## α-cristobalite SiO2(101) with 4.9 Cl per nm², etch step (*O)3SiCl + HCl(g) → (*O)2SiCl2 + *OH (HCl breaking the Si-O back bond), 1.63 nm² cell
r2SCAN+rVV10 results
equilibrium length of the product's new Si-Cl bond: 2.04 Å
equilibrium length of the product's new O-H bond: 0.96 Å

## monoclinic zirconia [P2_1/c, monoclinic], selenium-on-oxygen substitution, on the O site with 3 Zr neighbours at a mean 2.09 Å, net spin 1 μB at charge +3 and 0 μB at charge +2
HISS results
remark: it has rearranged away from the named sites; one charge is never the lowest (negative U); the host also self-traps holes; such values missed their lab check
vertical optical emission energy, defect to valence band, charge +2 before capture: 0.75 eV
Franck-Condon photoionization energy for hole release from charge +3: 2.94 eV

## P-substituted InAs (F-43m, 3.12% P occupancy on the As site, 5.6×10²⁰ cm⁻³), periodic array of neutral dopants, at the undoped r2SCAN+rVV10 lattice, no spin-orbit coupling
r²SCAN results
remark: not checked against measurements
change in VBM energy due to doping, with the host atom cores as reference: -0.011 eV
valence-band-edge spectral weight after doping: 100 %
percentage contribution of phosphorus to the valence band maximum (VBM): 1.9 %
change in CBM energy due to doping, with the host atom cores as reference: -0.001 eV
spectral weight P_Km(k) of the conduction band edge state: 100 %
P share of the CB edge: 1.5 %

## dissociation of SiCl4* into SiCl3* and Cl* on the Si-terminated NiSi2(111) surface precovered with 13.0 Si atoms/nm², 1.15 nm² cell
harmonic transition-state theory on r2SCAN+rVV10//rev-vdW-DF2 results
remark: the same calculation in rev-vdW-DF2 missed its lab check on clean surfaces' barriers; the saddle is mainly another motion than the bond's breaking
log10 k_fwd (s⁻¹) at 200 °C: 6.2
log10 k_fwd (s⁻¹) at 300 °C: 7.2
log10 k_fwd (s⁻¹) at 400 °C: 8.0
base-10 logarithm of the reactive sticking coefficient at 300 °C: -4.8

## V_O+H complex in a-SnZnO with Sn:Zn = 2:1, Fermi level at the conduction band minimum, against ½O2 and ½H2
HISS results
remark: a learned potential made the glass; not checked against measurements; some of its traps are shallow in r2SCAN, and may ionise in a larger cell; at some sites another trap is over 1 eV lower
standard deviation of the formation energy over sites, charge state -1: 0.68 eV

## pristine GaAs(110), C atom (bonded to 3 H and C; one of 2 alike) of intact adsorbed iPrOH, coverage 0.74 per nm²
r2SCAN ΔSCF on r2SCAN+rVV10 geometries results
remark: not checked against measurements
C 1s CLS referenced to C bonded to 3 H and C in the free iPrOH molecule, mean of 2 such atoms: -0.41 eV
initial-state part of the C 1s shift (relative to C bonded to 3 H and C in gaseous iPrOH, a mean over 2 such atoms): 1.00 eV
final-state (screening) part of the C 1s shift (relative to C bonded to 3 H and C in gaseous iPrOH, a mean over 2 such atoms): -1.41 eV

## amorphous oxide with a metal composition of In:Ga:Zn = 1:1:2, O atom (bonded to 2 In and 1 Ga; 2.72 Å from the defect) at an O vacancy with one H 3.1 Å away (charge -1; as H on metal; the missing O was bonded to 2 Ga and 1 Zn; the metals nearest to the vacant site are In at 1.8 Å, Zn at 2.1 Å, Ga at 2.7 Å, In at 3.0 Å and Ga at 3.1 Å)
r²SCAN results
remark: not checked against measurements; a learned potential made the glass; it may ionize in a larger cell; metals trap two of the electrons, and in HSE06 such forms are almost never as stable as charge +1; without the cell's charged background, about 0.2 eV higher per unit of positive charge; with the core hole its sign may differ
initial-state O 1s core-level binding energy shift relative to the O average in the defect-free film: -0.54 eV
initial-state O 1s core-level binding energy shift relative to the same atom in the defect-free structure: -0.28 eV

## transition state for diffusion of H into the N-terminated ε-TaN(10-11) surface, 1.2 H atoms/nm², between its most stable site up to 2.15 Å deep and that 2.15 to 4.3 Å deep
rev-vdW-DF2 results
remark: the saddle leads to a state with a displaced host atom
maximum atomic displacement d_max in the host: 1.06 Å
strain energy in the host matrix: 1.32 eV

## bixbyite indium oxide [Ia-3, cubic], pair made of a nitrogen-on-oxygen substitution and a zinc-on-indium substitution, in its lowest form at each charge
HSE results
remark: not checked against measurements
minimum dE_f/dε over defect orientations for biaxial tensile strain in the (001) plane, q = +4, E_F at the VBM: -210 meV/%
biaxial strain coefficient of the defect formation energy ((001) plane, tensile positive), highest value over all orientations, charge state +4, Fermi energy at the valence-band edge: -139 meV/%
rate of change of the formation energy with uniaxial-stress tensile strain along [110], q = +4, Fermi energy at the valence band edge, lowest value over orientations: -97 meV/%
max. dE_f/dε over orientations (uniaxial stress ∥ [110], tensile ε > 0, q = +4, E_F = E_VBM): -20 meV/%

## reaction Ni(cyclo[CCHCHCHCH])(Cp)* → Ni(Cp)* + cyclo[CCHCHCHCH]* on Al/Ni-terminated NiAl(110)
harmonic transition-state theory on optB88-vdW//rev-vdW-DF2 results
remark: the same calculation in rev-vdW-DF2 missed its lab check on barriers; an adsorbate's ring lies on the surface, and has nearly left its metal; the saddle has no imaginary mode on a rigid slab
log10 k_fwd (s⁻¹) at 200 °C: 8.7
log10 k_fwd (s⁻¹) at 300 °C: 9.4
log10 k_fwd (s⁻¹) at 400 °C: 9.8

## gas-phase ligand exchange Ir(acac)(cod) + AlCl3 → Ir(cod)Cl + Al(acac)Cl2, acac: acetylacetonate, cod: 1,5-cyclooctadiene
transition-state theory with Eckart tunneling on ωB97M-V//ωB97X-D3(BJ) results
remark: not checked against measurements; a lower saddle may exist; overstated, as the saddle lies below the reactants
log10(k_∞/cm³ molecule⁻¹ s⁻¹) at 100 °C: -12.6
log10(k_∞/cm³ molecule⁻¹ s⁻¹) at 200 °C: -13.2
log10(k_∞/cm³ molecule⁻¹ s⁻¹) at 300 °C: -13.6
log10(k_∞/cm³ molecule⁻¹ s⁻¹) at 400 °C: -13.8

## H/Ge(001)-(2×1), reaction H* + H* → H2(g) (recombinative desorption) at neighbouring atoms of two dimers in one row (Ge-H and Si-H), 2.56 nm² cell
HSE06-D3(BJ)//r2SCAN+rVV10 results
remark: r2SCAN+rVV10 missed its lab check on barriers
activation barrier: 2.01 eV
reverse barrier from the adsorbed products: 0.07 eV
max(E_j − E_i) over all states i and later states j of the reaction path, including the desorbed state: 2.02 eV

## monolayer MgBr2 on monolayer SnSe2 in antiparallel AbC BaC stacking, sites lettered from the bottom, anions in capitals, strained to a common lattice
r2SCAN+rVV10 results
remark: not checked against measurements
computed VBM–CBM gap: 1.1 eV

## aminated monoclinic HfO2(001) with surface densities of 3.8 bridging NH2/nm² and 3.8 bridging OH/nm², band of the rock of NH2 bonded to two Hf (2 modes per cell) at the reacting site before the step N-H* + MoO2Cl2 → N-MoO2Cl* + HCl, 1.1 nm² cell
r2SCAN+rVV10 results
remark: such values missed their lab check in r2SCAN+rVV10
intensity-weighted mean harmonic frequency: 583 cm⁻¹

## extra scandium atom in porous organosilicate glass (SiCOH) with a 2:3 methyl-to-Si ratio, mean over cells' lowest sites
DD-PBE0 on r2SCAN geometries results
remark: not checked against measurements; the glass is a bond-switching model
(2+/1+) level relative to the valence band maximum: 4.89 eV
(1+/0) level relative to the valence band maximum: 7.70 eV

## B substituting for the Ge atom at a dangling-bond site (three Ge back bonds) near the Al2O3/Ge(001) interface, 0.5 Å into the Ge from interface 2, the lower (001) face of Ge against Al2O3
HSE results
remark: one site in one model; this method missed its lab check
(0/-1) charge transition level above the Ge VBM: 0.42 eV